First-principles data

Q: What does DFT (r2SCAN) give for cubic RuBa2H6 (Fm-3m)?
A: The mean phonon frequency (Ba) is 90 cm-1, the mean phonon frequency (Ru) is 166 cm-1 and the mean phonon frequency (H) is 1006 cm-1.

Q: What does DFT (r2SCAN) give for orthorhombic AlAu2 (Pnma)?
A: The mean phonon frequency (Au) is 81 cm-1 and the mean phonon frequency (Al) is 217 cm-1.

Q: What does r2SCAN+rVV10 give for orthorhombic InI (Cmcm)?
A: The mean phonon frequency (In) is 52 cm-1 and the mean phonon frequency (I) is 61 cm-1.

Task: estimate the DFT (r2SCAN) result for tetragonal AlAgGeS4 (I-4).
Answer: mean phonon frequency (Ag) 72 cm-1, mean phonon frequency (Al) 326 cm-1, mean phonon frequency (Ge) 207 cm-1 and mean phonon frequency (S) 256 cm-1

Task: estimate the r2SCAN+U result for monoclinic Ni3PtO8B2 (C2/m).
Answer: mean phonon frequency (Ni) 224 cm-1, mean phonon frequency (Pt) 212 cm-1, mean phonon frequency (B) 881 cm-1 and mean phonon frequency (O) 528 cm-1

Task: estimate the r2SCAN+rVV10 result for rhombohedral TaNSe (R-3m).
Answer: mean phonon frequency (Ta) 159 cm-1, mean phonon frequency (N) 557 cm-1 and mean phonon frequency (Se) 172 cm-1

Q: What does DFT (r2SCAN) give for olivine-type EuNaGeO4?
A: The mean phonon frequency (Na) is 200 cm-1, the mean phonon frequency (Eu) is 134 cm-1, the mean phonon frequency (Ge) is 292 cm-1 and the mean phonon frequency (O) is 422 cm-1.

Q: What does DFT (r2SCAN) give for BaIn2Si3O10 (P21/m)?
A: The mean phonon frequency (Ba) is 102 cm-1, the mean phonon frequency (In) is 169 cm-1, the mean phonon frequency (Si) is 591 cm-1 and the mean phonon frequency (O) is 493 cm-1.

Q: What does DFT (r2SCAN) give for monoclinic Ag3SbS3 (P2_1/c)?
A: The mean phonon frequency (Ag) is 75 cm-1, the mean phonon frequency (Sb) is 116 cm-1 and the mean phonon frequency (S) is 228 cm-1.

Task: estimate the r2SCAN+U result for monoclinic V2ScO6 (Cm).
Answer: mean phonon frequency (Sc) 232 cm-1, mean phonon frequency (V) 381 cm-1 and mean phonon frequency (O) 434 cm-1

Task: estimate the DFT (r2SCAN) result for monoclinic MoHoO4Cl (C2/m).
Answer: mean phonon frequency (Ho) 125 cm-1, mean phonon frequency (Mo) 306 cm-1, mean phonon frequency (O) 434 cm-1 and mean phonon frequency (Cl) 168 cm-1

Task: estimate the r2SCAN+U result for double perovskite ReCoCa2O6.
Answer: mean phonon frequency 330 cm-1, Debye temperature of the mean phonon frequency 633 K, widest phonon gap 22 cm-1, zero point energy 61.4 meV/atom and isochoric specific heat at 298 K 0.470 J/(g K)

Q: What does DFT (r2SCAN) give for ABW-type LiZnPO4·H2O?
A: The mean phonon frequency (Li) is 434 cm-1, the mean phonon frequency (Zn) is 187 cm-1, the mean phonon frequency (H) is 1675 cm-1, the mean phonon frequency (P) is 643 cm-1 and the mean phonon frequency (O) is 482 cm-1.

Q: What does DFT (r2SCAN) give for orthorhombic CaTe2O5 (Pbcn)?
A: The mean phonon frequency (Ca) is 235 cm-1, the mean phonon frequency (Te) is 172 cm-1 and the mean phonon frequency (O) is 399 cm-1.

Q: What does DFT (r2SCAN) give for Na2Mg2RuH8 (Pbam)?
A: The mean phonon frequency (Na) is 155 cm-1, the mean phonon frequency (Mg) is 244 cm-1, the mean phonon frequency (Ru) is 188 cm-1 and the mean phonon frequency (H) is 1019 cm-1.

Task: estimate the r2SCAN+rVV10 result for orthorhombic PtBa3S2 (Immm).
Answer: mean phonon frequency (Ba) 86 cm-1, mean phonon frequency (Pt) 58 cm-1 and mean phonon frequency (S) 178 cm-1

Q: What does DFT (r2SCAN) give for α-SrSiO3?
A: The mean phonon frequency (Sr) is 138 cm-1, the mean phonon frequency (Si) is 592 cm-1 and the mean phonon frequency (O) is 479 cm-1.

Task: estimate the r2SCAN+rVV10 result for monoclinic CdAg2SiSe3S (Cm).
Answer: mean phonon frequency (Ag) 72 cm-1, mean phonon frequency (Cd) 92 cm-1, mean phonon frequency (Si) 359 cm-1, mean phonon frequency (Se) 152 cm-1 and mean phonon frequency (S) 261 cm-1

Task: estimate the DFT (r2SCAN) result for MgSi16O32 (P2/m).
Answer: mean phonon frequency (Mg) 75 cm-1, mean phonon frequency (Si) 611 cm-1 and mean phonon frequency (O) 538 cm-1

Task: estimate the r2SCAN+rVV10 result for rhombohedral CeNaSe2 (R-3m).
Answer: mean phonon frequency (Na) 139 cm-1, mean phonon frequency (Ce) 112 cm-1 and mean phonon frequency (Se) 125 cm-1

Task: estimate the DFT (r2SCAN) result for BaCa2Y6O12 (P-6).
Answer: mean phonon frequency (Ba) 95 cm-1, mean phonon frequency (Ca) 198 cm-1, mean phonon frequency (Y) 196 cm-1 and mean phonon frequency (O) 370 cm-1

Q: What does DFT (r2SCAN) give for orthorhombic SnCdLi2S4 (Pmn2_1)?
A: The mean phonon frequency (Li) is 329 cm-1, the mean phonon frequency (Cd) is 95 cm-1, the mean phonon frequency (Sn) is 147 cm-1 and the mean phonon frequency (S) is 234 cm-1.

Task: estimate the r2SCAN+rVV10 result for trigonal Au3RbSe2 (P-3m1).
Answer: mean phonon frequency (Rb) 59 cm-1, mean phonon frequency (Au) 70 cm-1 and mean phonon frequency (Se) 159 cm-1

Task: estimate the DFT (r2SCAN) result for Ag2GaAlO4 (P-3m1).
Answer: mean phonon frequency (Ag) 132 cm-1, mean phonon frequency (Ga) 244 cm-1, mean phonon frequency (Al) 396 cm-1 and mean phonon frequency (O) 486 cm-1

Task: estimate the DFT (r2SCAN) result for cubic Sn2Gd2O7 (Fd-3m).
Answer: mean phonon frequency (Gd) 123 cm-1, mean phonon frequency (Sn) 220 cm-1 and mean phonon frequency (O) 432 cm-1

Q: What does DFT (r2SCAN) give for swedenborgite Be4NaSbO7?
A: The mean phonon frequency (Na) is 142 cm-1, the mean phonon frequency (Be) is 681 cm-1, the mean phonon frequency (Sb) is 256 cm-1 and the mean phonon frequency (O) is 518 cm-1.

Q: What does DFT (r2SCAN) give for Ca3MgS4 (P4/mmm)?
A: The mean phonon frequency (Ca) is 197 cm-1, the mean phonon frequency (Mg) is 153 cm-1 and the mean phonon frequency (S) is 214 cm-1.

Q: What does r2SCAN+rVV10 give for rhombohedral InSbSe2 (R-3m)?
A: The mean phonon frequency (In) is 68 cm-1, the mean phonon frequency (Sb) is 78 cm-1 and the mean phonon frequency (Se) is 101 cm-1.

Q: What does DFT (r2SCAN) give for tetragonal Au2CaGe2 (I4/mmm)?
A: The mean phonon frequency (Ca) is 128 cm-1, the mean phonon frequency (Au) is 61 cm-1 and the mean phonon frequency (Ge) is 156 cm-1.

Task: estimate the DFT (r2SCAN) result for monoclinic Cs2HAsO4·2H2O (P2_1/c).
Answer: mean phonon frequency (Cs) 57 cm-1, mean phonon frequency (H) 1671 cm-1, mean phonon frequency (As) 309 cm-1 and mean phonon frequency (O) 390 cm-1

Q: What does r2SCAN+rVV10 give for tetragonal LiUO2(PO4)·4H2O (P4/n)?
A: The mean phonon frequency (Li) is 423 cm-1, the mean phonon frequency (U) is 143 cm-1, the mean phonon frequency (H) is 1693 cm-1, the mean phonon frequency (P) is 636 cm-1 and the mean phonon frequency (O) is 431 cm-1.

Task: estimate the r2SCAN+rVV10 result for α-MoHg2O4.
Answer: mean phonon frequency (Hg) 83 cm-1, mean phonon frequency (Mo) 277 cm-1 and mean phonon frequency (O) 424 cm-1